crystal & space group & case & functional & remark & ω_max(Γ) [1/cm] \\
\hline
triclinic Mg₂AsP₇ & P1 & +2% (001) biaxial strain, out-of-plane dimension fixed & GGA-PBEsol & without LO-TO splitting & 460 \\